DFT results

| Formula | Space group | System | Functional | Remark | Highest-frequency Γ mode without LO–TO splitting [cm-1] |
|---|---|---|---|---|---|
| AgHfZn4 | P6/mmm | - | PET-OMAD-S (machine-learned potential) | without LO-TO splitting | 230 |
| V₄CN₃ | No. 35 | - | PET-OMat-S (machine-learned potential) | without LO-TO splitting | 684 |
| TeF6 | Im-3m | at 8 GPa | rVV10 | without LO-TO splitting | 727 |
| NaCaBi | F-43m | - | PET-OMat-S+D3(BJ) (machine-learned potential) | without LO-TO splitting | 163 |